DFT results

Task: estimate the r2SCAN+rVV10 result for a neutral B-site vacancy (V_B) (site 2 of 3) in Al₂B₅N₇ in Cm, no. 8 (42-atom cell).
Answer: net spin magnetization integrated over the cell 1 μB and maximum spin magnetic moment on a single atom 0.562 μB

Task: estimate the r2SCAN-L result for the (10-10) surface plane of TaTi₅ in P-62m, no. 189 (8.7 Å film) (remark: doubtful: the cells may differ in a second way, such as a distortion that only some of them made, so their differences needn't come from the stated change).
Answer: work function 3.21 eV

Q: What does rVV10 give for a sheet of WSnS2Te2 in Cm (3 layers)?
A: The theoretical bandgap is 0.00 eV.

Task: estimate the DFT (PBEsol) result for the (11-20) surface plane of Ru₄Ti₃W in R-3m, no. 166 (10.8 Å film).
Answer: D(E) averaged from about 0.2 eV below to about 0.2 eV above EF 0.645 states/eV per atom